Calculated properties

ScSbTe3 (Pnma, #62)
functional: r²SCAN+rVV10 with the gap of HSE06, with independent particles
extinction coefficient k of the film at 193 nm: 1.43
film refractive index at 193 nm: 1.22

Ti3Pb2O8 (C2/m, #12)
functional: r²SCAN with the gap of HSE06, with independent particles
extinction coefficient k of the film at 193 nm: 1.00
film refractive index at 193 nm: 2.33

HfLuN2 (R-3m, #166)
functional: r²SCAN, with independent particles
extinction coefficient k of the film at 193 nm: 1.17
film refractive index at 193 nm: 2.45
thickness giving an optical density (OD) of 3 at a wavelength of 193 nm: 89 nm

CaMgHg (Pnma)
functional: r²SCAN, with independent particles
extinction coefficient k of the film at 193 nm: 1.52
film refractive index at 193 nm: 0.77

CaPtP (Pmc21)
functional: r²SCAN+rVV10, with independent particles
extinction coefficient k of the film at 193 nm: 1.63
film refractive index at 193 nm: 1.83

Tc2Zr3Mg (P4/mmm, #123)
functional: r²SCAN, with independent particles
extinction coefficient k of the film at 193 nm: 2.49
film refractive index at 193 nm: 1.06
thickness giving an optical density (OD) of 3 at a wavelength of 193 nm: 45 nm

Tl2Sr4N (I41/amd, #141)
functional: r²SCAN, with independent particles
extinction coefficient k of the film at 193 nm: 1.23
film refractive index at 193 nm: 0.82

NaGa2Sn2 (I4/mmm)
functional: r²SCAN+rVV10, with independent particles
extinction coefficient k of the film at 193 nm: 1.96
film refractive index at 193 nm: 0.45